Simulation summary

| Compound | Symmetry | Functional | Elastic stiffness constant C11 [GPa] | Elastic stiffness constant C12 [GPa] | Elastic stiffness constant C13 [GPa] | Elastic stiffness constant C22 [GPa] | Elastic stiffness constant C23 [GPa] | Elastic stiffness constant C33 [GPa] |
|---|---|---|---|---|---|---|---|---|
| Cs2SeSnTe2 | C2/m | r2SCAN+rVV10 | 18.7 | 0.0 | 9.0 | 32.3 | 4.1 | 29.5 |